Calculated properties

[r²SCAN] Cu3Gd2TlS5 in Cmcm, no. 63: sizes of spin moments (with spin-orbit coupling, Gd) = 6.91 μB
[r²SCAN] Al4NiCo2 in R-3m, no. 166: magnetic moment = 0.00 μB per atom